Simulation summary

We ran r2SCAN+rVV10 on Rb4ThPu3Se8 (R-3m) and found that its mean Bader basin volume V_Bader of Rb is 28.7 Å3, its mean Bader basin volume V_Bader of Th is 22.4 Å3, its mean Bader basin volume V_Bader of Pu is 22.8 Å3 and its mean Bader basin volume V_Bader of Se is 38.6 Å3.
We ran GW (G0W0@r2SCAN) on Sr3B2S6 (C2/c) and found that its calculated band-gap energy is 4.20 eV.
When Ni14IrZn (Amm2) is calculated with DFT (r2SCAN), the average Ni Bader charge is 0.02 e, the average Ir Bader charge is -0.65 e and the average Zn Bader charge is 0.41 e.
When AgSn2SbTe4 (P2/m) is calculated with r2SCAN+rVV10, the reflection dip wavelength λ_dip is 540 nm and the reflectance at the local minimum of the reflection spectrum is 60 %.